Simulation summary

## wurtzite AlN (P63mc), vacancy of N, net spin 0 μB at charge +1 and 1 μB at charge 0
HSE06 + one-dimensional multiphonon theory results
remark: the carrier changes its orbital on the way; from an extrapolated curve; other routes probably dominate; such values missed their lab check badly, and real capture can be far faster
electron trapping cross-section at room temperature, direct multiphonon mechanism, trap charge +1 before capture: 1.5e-15 cm²
electron trapping cross-section at 150 K, direct multiphonon mechanism, trap charge +1 before capture: 2.6e-15 cm²
electron trapping cross-section at 450 K, direct multiphonon mechanism, trap charge +1 before capture: 1.2e-15 cm²
electron trapping coefficient at room temperature via direct multiphonon emission, trap charge state +1 prior to capture: 3.3e-08 cm³/s
E_a of the electron capture cross section around 300 K, defect initially in charge state +1: -0.02 eV

## amorphous SiO2 with 4.1 OH per nm², Mo(CO)6 adsorbed on a full inhibitor layer of 2,2,6,6-tetramethyl-3,5-heptanedione (enol) (bound by Hthd + OH* → C11H19O2* + H2O; 1.4 per nm²), 1.45 nm² cell
r2SCAN+rVV10 results
remark: one patch of a glass that a learned potential made; the reference layer relaxed to a lower form; the slab has a lower form
minimum interatomic distance between O of the adsorbed molecule and Si of the substrate surface: 3.32 Å
elevation of the precursor's Mo above the highest non-hydrogen atom of the undisturbed layer: -0.3 Å
net Bader charge on the adsorbed molecule: -0.04 e